Computed values

compound  symmetry  method  remark  result
Zn0.1875Cd0.8125Se/Cd0.5Mg0.5S0.3125Se0.3125Te0.375 on GaSb(001)  -  HSE06 + spin-orbit coupling  -  electron barrier from the first layer into the second 0.549 eV; hole barrier from the first layer into the second -0.121 eV; calculated first layer's gap 1.44 eV; calculated second layer's gap 1.87 eV
Pt2Si(112) [I4/mmm]/SiO2(100) [P41212] junction  -  r2SCAN+rVV10  -  shortest distance across 1.69 Å
AlN/In0.1875Al0.6875Ga0.125N heterostructure grown on Al0.5625Ga0.4375N(10−10)  -  HSE06 + spin-orbit coupling  -  electron barrier from the first layer into the second -1.08 eV; calculated first layer's gap 5.50 eV; calculated second layer's gap 3.94 eV
Zn0.6875Cd0.3125Se/Zn0.8125Cd0.1875Se0.5625Te0.4375 on Zn0.75Cd0.25Se(001)  -  HSE06 + spin-orbit coupling  -  electron barrier from the first layer into the second 0.387 eV; hole barrier from the first layer into the second -0.612 eV; calculated first layer's gap 1.91 eV; calculated second layer's gap 1.68 eV
ML WSSe (S side down)/PtTe2 interface  -  r2SCAN+rVV10 with HSE06 band edges  this method failed a lab check: a barrier's change between two contacts, against spectra  electron barrier 0.459 eV; hole barrier 1.47 eV
Ti2N(110) [P42/mnm]/La2SiO5(100) [P21/c] Schottky contact  -  r2SCAN+rVV10 with HSE06 band edges  this method failed a lab check: a barrier's change between two metals on one substrate  electron barrier 1.43 eV; hole barrier 4.81 eV
Ti3Ge(110) [I-4]/Ta6S(100) [C2/c] junction, coincidence cell 2  -  r2SCAN+rVV10  -  work of separation 4.08 J/m²; shortest distance across 2.40 Å; contact potential -0.106 eV
P4/nmm ZrS(001) on P-3m1 Ge2As2Te5(0001)  -  r2SCAN+rVV10 with HSE06 band edges  this method failed a lab check: a barrier's change between two metals on one substrate  electron barrier -0.0481 eV; hole barrier 0.500 eV
BAs(110) [F-43m] on a BaSrTi2O6(100) [I4mm] [perovskite (110)] substrate  -  r2SCAN+rVV10 with HSE06 band edges  -  valence offset (film less substrate) 3.11 eV; conduction offset (film less substrate) 1.56 eV
InPr2H2  I4/mmm, no. 139  r2SCAN  -  volume 20.4 Å³/atom
CdSe/Zn0.4375Cd0.1875Mg0.375S0.1875Se0.5Te0.3125 heterostructure grown on Zn0.125Cd0.875Se(001)  -  HSE06 + spin-orbit coupling  -  electron barrier from the first layer into the second 0.751 eV; hole barrier from the first layer into the second -0.193 eV; calculated first layer's gap 1.37 eV; calculated second layer's gap 1.93 eV
SmRh(100) [Pm-3m]/BaSrTi2O6(110) [I4mm] [perovskite (100)] junction  -  r2SCAN+rVV10  -  shortest distance across 2.36 Å; interface dipole -0.929 eV
Au(111) on top of SnO2(100)  -  r2SCAN+rVV10  this method failed a lab check: a work of adhesion's change between two substrates  work of separation 0.760 J/m²; work of adhesion (at most twice the metal's surface energy) 0.761 J/m²; contact angle 112 degrees
MnIr(101) [P4/mmm]/Ti2AlC(0001) [P63/mmc] junction  -  r2SCAN+rVV10  -  work of separation 5.27 J/m²; shortest distance across 2.52 Å
Nb5Si3(101) [I4/mcm]/Al(111) [Fm-3m] junction  -  r2SCAN+rVV10  -  work of separation 3.05 J/m²; shortest distance across 2.59 Å; contact potential -0.215 eV
Pt(001) on top of CaZrO3(001)  -  r2SCAN+rVV10  this method failed a lab check: a work of adhesion's change between two substrates  work of separation 1.58 J/m²; work of adhesion (at most twice the metal's surface energy) 1.58 J/m²; contact angle 112 degrees
ML WSSe (Se side down)/WSi2(110) interface  -  r2SCAN+rVV10 with HSE06 band edges  this method failed a lab check: a barrier's change between two contacts, against spectra  electron barrier 0.759 eV; hole barrier 1.17 eV
Imma NiFe2O4(100) [spinel (110)] on F-43m InP(110)  -  r2SCAN+rVV10  -  work of separation 1.43 J/m²; shortest distance across 2.19 Å; interface dipole 0.487 eV
Pbam Bi2Al4O9(100) on I-42d CuInSe2(110)  -  r2SCAN+rVV10 with HSE06 band edges  -  valence offset (film less substrate) -2.09 eV; conduction offset (film less substrate) 1.03 eV
Au(001) on top of corundum-structured Ga2O3(01−12)  -  r2SCAN+rVV10  this method failed a lab check: a work of adhesion's change between two substrates  work of separation 1.03 J/m²; work of adhesion (at most twice the metal's surface energy) 1.03 J/m²; contact angle 105 degrees
SrTiO3/KTaxNb1−xO3 (x = 0.75) heterostructure grown on KTa0.75Nb0.25O3(001)  -  a dielectric-dependent hybrid + spin-orbit coupling  this method failed a lab check: barrier for electrons  electron barrier from the first layer into the second -0.276 eV
Os(10-11) [P63/mmc]/GaP(110) [F-43m] junction  -  r2SCAN+rVV10  -  shortest distance across 2.25 Å; interface dipole 0.862 eV
B13C2(01-15) [R-3m]/Si(110) [Fd-3m] Schottky contact  -  r2SCAN+rVV10 with HSE06 band edges  this method failed a lab check: a barrier's change between two metals on one substrate  electron barrier 0.815 eV; hole barrier 0.301 eV
Pt5Se4(001) [P21/c]/GaN(100) [F-43m] junction, coincidence cell 2  -  r2SCAN+rVV10  -  shortest distance across 1.80 Å; interface dipole -2.23 eV